Calculated properties

Crystal	Space group	System	Method	Remark	Result	measured
orthorhombic ordered Sc0.8In0.2N	Immm	-	rev-vdW-DF2	doubtful: it includes the strain energy of another functional's geometry	formation energy -1.7 eV atom⁻¹	-
rhombohedral Cd2AsPSe6	R3	atomically thin sheet, 4 layers thick	rVV10	-	energy of cleavage 0.4 J/m²	-
orthorhombic ordered ScTa0.5Nb0.5O4	Immm	-	PBEsol	-	mean nearest-neighbour (NN) distance of niobium for a coordination number of 6 1.994 angstrom	-
β-Si3N4	P63/m	(0001) surface, 5.9 Å film	PBE	-	E_vac − E_VBM 6.1 eV	-
monoclinic MnSnO4	P2/m	neutral vacancy on the Mn sublattice, 24-site supercell	PBEsol	-	calculated ε(lowest unoccupied) − ε(highest occupied) 0.000 eV	-
Si3GeSn2	P3m1	(11-20) surface, 4.1 Å film, hydrogen-capped	PBEsol	-	electron affinity χ 3.0 eV	-
α-quartz SiO2	P3221	(0001) surface, 9.1 Å film	PBE+D4	-	E_vac − E_VBM 8.4 eV	SiO2 (amorphous): ionisation energy = 9.4 eV
B2 cobalt aluminide	Pm-3m	(110) facet, 8.0 Å thin film	r2SCAN	-	DOS near EF (about ±0.2 eV) 0.605 states/eV per atom	-
orthorhombic HfPtGe2	Pmn21	(100) facet, 5.7 Å thin film	PBE	doubtful: it includes the strain energy of another functional's geometry	surface energy per unit area 1.2 J/m²	-
monoclinic ordered Cd0.75Hg0.25Cl1.25Br0.75	Cm	atomically thin sheet, 1 monolayer	PBE+D3(BJ)	-	electron effective mass m* 0.76 m₀	-
B3 zinc oxide	-	-	PET-OMat-S (machine-learned potential)	-	bulk elastic modulus 128 GPa	ZnO (wurtzite, P63mc): bulk modulus = 143.58 GPa (single crystal, 293 K, adiabatic, Hill average, ultrasonic pulse)
PtPdSi2	Pmc21	(010) surface, 18.2 Å film	PBEsol	-	electron work function 4.9 eV	-
rhombohedral GaBSb2	R3m	(11-20) facet, 8.0 Å thin film	WC	-	E_vac − E_VBM 4.6 eV	-
orthorhombic GaSBr	Pmmn	atomically thin sheet, 2 layers thick	PBE+D3(BJ)+SOC	-	electron affinity χ 4.9 eV	-
trigonal CaPb3I8	P-3m1	atomically thin sheet, 2 layers thick	LDA	-	electron affinity χ 4.0 eV	-
tetragonal CaBe2Ge2	P4/nmm	(100) facet, 6.1 Å thin film	LDA	doubtful: it includes the strain energy of another functional's geometry	surface energy per unit area 1.4 J/m²	-
trigonal ordered AlAs0.875P0.125	P3m1	-	PBEsol	-	formation energy -0.4 eV atom⁻¹	-
orthorhombic TiCuAl2	Imm2	(100) facet, 8.2 Å thin film	PBE	-	surface energy per unit area 1.4 J/m²	-
orthorhombic Ga3As2Sb	Imm2	(100) facet, 8.3 Å thin film	PBE+rVV10L	-	E_vac − E_VBM 4.8 eV	-
BaSrZrTiO6	Pm	-	HSE06	doubtful: it includes the strain energy of another functional's geometry	mixing energy relative to BaSrTi2O6 and BaSrZr2O6 in the Amm2 structure 17.67 meV atom⁻¹	-
orthorhombic ordered Sr1.5Ca0.5ZnN2	Amm2	-	PBEsol	-	electron effective mass m* 0.34 m₀	-
cubic EuZn3	Fm-3m	(110) facet, 4.7 Å thin film	MACE-MPA-0 (machine-learned potential)	-	surface energy per unit area 0.6 J/m²	-
HfWN2	P-6m2	neutral O interstitial, 36-atom cell, from the pure elements	PBE	-	formation energy 2.3 eV	-
monoclinic ordered PbCd0.5Hg1.5SeTe2	Cm	-	LAK	-	orientationally averaged effective hole mass (harmonic average) 0.566 m₀	-